RhAl (rhodium aluminide) (Pm-3m), oxygen atoms inserted at random interstitial positions, 11.8 per 100 lattice sites | GGA-PBEsol (remark: not fully relaxed) | density: 7.71 g/cm³ | volume change from the perfect crystal with as many sites (uncertain by 0.5 points or more): 9.7 %
Mo (Im-3m), randomly placed Al atoms on Mo sites, 12.0 per 100 lattice sites | GGA-PBEsol | density: 9.64 g/cm³ | volume change from the perfect crystal with as many sites (uncertain by 0.5 points or more): -0.7 %
HfO2 (polar orthorhombic Pca2₁) doped with Ca on 3.12% of the cation sublattice and charge-balanced by vacancies on 1.56% of O sites, (111) film at -1% biaxial strain, one quasi-random Hf31CaO63 cell | r2SCAN+rVV10 | density: 10.378 g/cm³ | effective polar phonon frequency: 315 cm-1
Pca21-phase ZrO2 with scandium on 6.25% of its cation sites, 1.56% of its O sites vacant to compensate and a further 1.56% vacant without compensation, stress-free, one quasi-random Zr30Sc2O62 cell | r2SCAN+rVV10 | density: 5.862 g/cm³ | effective polar phonon frequency: 304 cm-1
Y-doped wurtzite GaN with Y on 25% of cation sites, stress-free, one quasi-random Ga36Y12N48 cell | r2SCAN+rVV10 | density: 5.774 g/cm³ | effective polar phonon frequency (perpendicular to c): 499 cm-1 | effective polar phonon frequency (along c): 427 cm-1
tetragonal P42/nmc Hf0.5Zr0.5O2 with Y and P substituting 9.38% and 9.38% of the cations, respectively, stress-free, one quasi-random Hf13Zr13Y3P3O64 cell | r2SCAN+rVV10 (remark: the tetragonal cell is distorted, and is tetragonal only on average) | density: 7.517 g/cm³ | effective polar phonon frequency: 246 cm-1
tetragonal (P42/nmc) ZrO2 with La on 6.25% of the cation sites and compensating vacancies on 1.56% of the O sites, clamped to the polar phase's (111) plane at -2% biaxial strain, in its own lowest orientation, one quasi-random Zr30La2O63 cell | r2SCAN+rVV10 | density: 6.123 g/cm³ | effective polar phonon frequency: 144 cm-1
Hf0.5Zr0.5O2 (polar orthorhombic Pca2₁) doped with Mg on 3.12% of the cation sublattice and charge-balanced by vacancies on 1.56% of O sites, (111) film at +1% biaxial strain, one quasi-random Zr16Hf15MgO63 cell | r2SCAN+rVV10 | density: 7.910 g/cm³ | effective polar phonon frequency: 295 cm-1
antimony-doped tetragonal HfO2 (space group P42/nmc) with Sb on 18.8% of its cation sites and compensating vacancies on 4.69% of its O sites, stress-free, one quasi-random Hf26Sb6O61 cell | r2SCAN+rVV10 (remark: the tetragonal cell is distorted, and is tetragonal only on average) | density: 9.666 g/cm³ | effective polar phonon frequency: 255 cm-1
solid Al2(NMe2)4(Me)2, molecular crystal, space group P21/c, 4 formula units per primitive cell, hypothetical packing copied from the Ga analogue, an ordered model of a disordered crystal | rev-vdW-DF2 | density: 1.087 g/cm³ | lattice constant along the unique axis: 15.118 Å
W2N (I41/amd), randomly placed Cl atoms on N sites, 3.1 per 100 lattice sites, or 9% of the N sites | GGA-PBEsol (remark: a cell changed shape, which a film might not allow) | density: 17.3 g/cm³ | volume change from the perfect crystal with as many sites (uncertain by 0.5 points or more): 3.2 %
O-deficient orthorhombic Pca2_1 HfO2 with uncompensated vacancies on 3.12% of the O sites, (001) film at +2% biaxial strain, Hf32O62 cell | r2SCAN+rVV10 | density: 10.271 g/cm³ | effective polar phonon frequency: 293 cm-1
polar o-phase of HfO2 (Pca2₁), (111) film at +3% biaxial strain | r2SCAN+rVV10 | density: 10.198 g/cm³ | effective polar phonon frequency: 272 cm-1
gadolinium and fluorine co-doped monoclinic ZrO2 (P21/c) with cation-site and anion-site dopant fractions of 3.12% and 1.56% respectively, stress-free, one quasi-random Zr31GdO63F cell | r2SCAN+rVV10 | density: 5.902 g/cm³ | effective polar phonon frequency: 346 cm-1
wurtzite GaN co-doped with Ca (25% of cation sites) and Ti (25% of cation sites), stress-free, one quasi-random Ga24Ca12Ti12N48 cell | r2SCAN+rVV10 | density: 4.566 g/cm³ | effective polar phonon frequency (perpendicular to c): 501 cm-1 | effective polar phonon frequency (along c): 440 cm-1
baddeleyite-type (P21/c) HfO2 with 6.25% of O sites left empty and no charge compensation of the vacancies, stress-free, Hf32O60 cell | r2SCAN+rVV10 | density: 10.205 g/cm³ | effective polar phonon frequency: 356 cm-1
wurtzite AlN co-doped with Ca (25% of cation sites) and Ti (25% of cation sites), stress-free, one quasi-random Al24Ca12Ti12N48 cell | r2SCAN+rVV10 | density: 3.337 g/cm³ | effective polar phonon frequency (perpendicular to c): 553 cm-1 | effective polar phonon frequency (along c): 473 cm-1
cobalt-doped tetragonal Hf0.5Zr0.5O2 (space group P42/nmc) with Co on 3.12% of its cation sites and compensating vacancies on 1.56% of its O sites, stress-free, one quasi-random Zr16Hf15CoO63 cell | r2SCAN+rVV10 | density: 8.134 g/cm³
HfO2 (polar orthorhombic Pca2₁) doped with Gd on 12.5% of the cation sublattice and charge-balanced by vacancies on 3.12% of O sites, (001) film at 0% biaxial strain, one quasi-random Hf28Gd4O62 cell | r2SCAN+rVV10 | density: 10.081 g/cm³ | effective polar phonon frequency: 290 cm-1
strontium-doped tetragonal HfO2 (space group P42/nmc) with Sr on 3.12% of its cation sites and compensating vacancies on 1.56% of its O sites, clamped to the polar phase's (001) plane at -3% biaxial strain, in its own lowest orientation, one quasi-random Hf31SrO63 cell | r2SCAN+rVV10 (remark: the tetragonal cell is distorted, and is tetragonal only on average) | density: 10.582 g/cm³ | effective polar phonon frequency: 270 cm-1
solid V(acac)2O, molecular crystal, space group P-1, 2 formula units per primitive cell | rev-vdW-DF2 | density: 1.565 g/cm³ | lowest optical phonon wavenumber at Γ: 46 cm-1
W80O20 in amorphous form, melt-quenched | GGA-PBEsol (remark: a learned potential made the glass) | density: 17.2 g/cm³
Ni2Al3 (P-3m1), randomly placed Al atoms on Ni sites, 12.0 per 100 lattice sites, or 30% of the Ni sites | GGA-PBEsol (remark: many defects may have changed form on relaxing) | density: 4.09 g/cm³ | volume change from the perfect crystal with as many sites (uncertain by 0.5 points or more): 8.3 %
solid Zn4(C2H7N2)4(Et)4 (C2H7N2 has SMILES CN(C)[NH-]), molecular crystal, space group P21/c, 4 formula units per primitive cell | rev-vdW-DF2 | density: 1.562 g/cm³ | lattice constant along the unique axis: 14.507 Å